First-principles data

1. Cs4ZnAs2 [R-3m], (11-20) surface, 15.4 Å film: hybrid DFT (HSE06) conduction band minimum below the vacuum level 1.7 eV
2. Mg₂TiGa [P4/mmm], Ta substituting for Ti (Ta_{Ti}), site fraction 1/8: hybrid DFT (HSE06) substitutional energy 0.7 eV